Computed values

According to vdW-DF2, Sb substituting for Bi in Sr3Bi2 (R-3c) (1 in 12) has a calculated widest gap in the density of states around E_F of 0.624 eV and a calculated HOMO-LUMO gap of 0.624 eV. At the r²SCAN level, a neutral La monovacancy (next to 3 Pt) in La8IrPt5 (I-4) (28-atom cell, chemical potentials of the pure elements) shows an E_form of 2.06 eV. At the r²SCAN level, a (010) surface slab of NiAgSe3 (approximately 12 Å thick, indexed in the unit cell of the ordered structure) shows a mean density of states in a window of roughly ±0.2 eV centred on E_F of 0.678 states/eV per atom. According to PBEsol, Ru-site Au (site 4 of 4) in Ru4Co9Cu (P3m1) (6.25% Au substitution) has a mean density of states in a window of roughly ±0.4 eV centred on E_F of 1.138 states/eV per atom, a spin polarisation near the Fermi level of -17.35 %, a total spin moment m_s of the cell of 47.4 μ_B and a maximum local spin moment of 1.701 μ_B. At the PBEsol level, a (110) film of MgNbCo2 (about 9 Å thick, with Ni for the outermost Co) shows a mean density of states in a window of roughly ±0.2 eV centred on E_F of 0.744 states/eV per atom, a spin polarisation near the Fermi level of 12.72 % and a maximum local spin moment of 0.502 μ_B. According to MACE-MPA-0 (machine-learned potential), a neutral Pd monovacancy in PtPdNi2 (P4/mmm) (32-atom cell, chemical potentials of the pure elements) has an E_form of 1.49 eV. At the r2SCAN+D3(BJ) level, Nb4Se3S5 (Cm) shows a theoretical density of 5.223 g/cm³, an avg. NN distance r_NN of 2.502 Å, a lattice parameter a of 11.81 Å, a unit-cell edge length b of 6.824 Å, a cell parameter along the c axis of 6.064 Å and a conventional unit-cell parameter β of 90.70 deg. According to rSCAN, C-site N (site 2 of 6) in Ti2Ta2AlC3 (P3m1) (16.7% N substitution) has a mean density of states in a window of roughly ±0.4 eV centred on E_F of 0.309 states/eV per atom. At the r²SCAN level, WMo3Cu2Al10 (Cmmm) shows a lattice parameter a of 7.512 Å, a unit-cell edge length b of 16.44 Å and a cell parameter along the c axis of 3.755 Å. At the HISS+SOC level, a (010) slab of LaBiO3 (P21/c) (9.5 Å thin film) shows an IP of 5.77 eV. According to r²SCAN, neutral antisite Se on the Bi sublattice (site 1 of 2) in Pb7Bi4Se13 (P-1) (calculated in a cell of 48 atoms) has a mean radial shift ⟨Δr⟩ of the defect's first neighbours (negative if inward) of 0.026 Å and a maximum change in position of a host atom of 0.316 Å. At the vdW-DF2 level, a (100) slab of LuPb2 (I4/mmm) (9.6 Å thin film) shows a vacuum work function of 3.31 eV. According to PBEsol+DMFT, HfMn2P2 (I4/mmm) has a largest persistent d-electron local moment in the paramagnet of 0.287 μ_B, a largest instantaneous d-electron local moment of 1.832 μ_B and a ratio of the quasiparticle effective mass to the band mass of 1.329. According to HSE06+D3(BJ), S-site Br (site 6 of 8) in MoReS4 (Pm) (on 1 of 16 sublattice sites) has a calculated widest gap in the density of states around E_F of 0.297 eV and a calculated HOMO-LUMO gap of 0.000 eV. According to r²SCAN, a neutral O monovacancy (next to 2 Ge and 1 Hf) in Hf2TiGeO8 (P2/m) (24-atom cell, chemical potentials of the pure elements) has an E_form of 5.30 eV. According to r²SCAN, chalcopyrite cadmium silicon arsenide has a formation energy from the elements of -0.20 eV per atom. In the lab, it shows a formation enthalpy of -74.5 kJ/mol, or -0.193 eV/atom. At the r²SCAN level, W substituting for Mo (next to 9 Ge) in TaMo3Ge7Si (Pm) (1 in 6) shows a lattice parameter a of 6.368 Å, a unit-cell edge length b of 3.440 Å, a cell parameter along the c axis of 8.635 Å, a mean distance between the dopant and its 9 nearest neighbours of 2.676 Å and a volumetric strain based on volume per atom of 0.039 %. At the PBEsol level, WC-type hafnium monosulfide shows a volume of 16.6 Å^3/atom. According to r2SCAN+rVV10, InMnGaF6 (P312) has a maximum local spin moment of 4.444 μ_B. At the r²SCAN level, Ru2Co2NiSi10 (C2/m) shows a minimum nearest-neighbour distance of 2.245 Å. At the PBEsol+DMFT level, F substituting for O (next to 2 V) in K2CoV2O7 (P-421m) (1 in 14) shows a largest persistent d-electron local moment in the paramagnet of 2.822 μ_B and a largest instantaneous d-electron local moment of 2.864 μ_B. At the PBEsol level, Zr substituting for Hf (13-fold site) in Hf3Cu (P4/mmm) (1 in 24) shows a mean density of states in a window of roughly ±0.4 eV centred on E_F of 0.868 states/eV per atom. According to LDA, a (001) slab of Al2Ge2O7 (C2/c) (9.1 Å thin film) has an IP of 8.19 eV. According to r²SCAN, a (100) slab of AuAg4In (C2/m) (17.3 Å thin film) has a mean density of states in a window of roughly ±0.2 eV centred on E_F of 0.282 states/eV per atom.